| formula | symmetry | theory | calculated gap between filled and empty bands at the mesh's k-points, which can be wider than the band gap (0 if under 0.1 eV) [eV] |
|---|---|---|---|
| BaEu₄Cl₁₀ | I4/mmm | PBE+U | 3.24 |
| FeNiV₂O₈ | C2/m | PBE+U | 0.00 |
| CsCo₂F₅ | Imma | PBE+U | 1.28 |
| Pt₃Ni₆Cu₃C₅ | P-62m | PBE | 0.00 |
| Rb2LiCr3F12 | R-3m | PBE+U | 3.13 |
| Rb₃FeF₆ | Fm-3m | PBE+U | 4.08 |
| Sr₂MnP₂O₈ | C2/m | r2SCAN | 2.39 |
| Li₄CrMn₃O₈ | P-1 | PBE+U | 1.39 |